First-principles data

## hcp Mg (P63/mmc), Si substituting for Mg, 6.25% Si
DFT (LDA) results
density of states within about 0.4 eV of the Fermi level: 0.342 states/eV per atom

## ordered Sn0.5Ge0.25Si0.25 (P3m1), In_Sn center (next to 4 Ge), substitution level 1/16
PBE+D3 results
density of states within about 0.4 eV of the Fermi level: 0.141 states/eV per atom